Calculations on a single Zr adatom on graphene with r2SCAN+rVV10 yield a nearest C neighbor distance in the transition-state geometry of the most favorable hop of 2.38 Å, a height above the topmost atom of the clean surface at the saddle point of the lowest-barrier hop of 2.12 Å, a Bader charge in the transition state (TS) of the easiest hop of 0.74 e and an absolute Hirshfeld spin moment of the adatom at the saddle point of the easiest hop of 2.66 μB.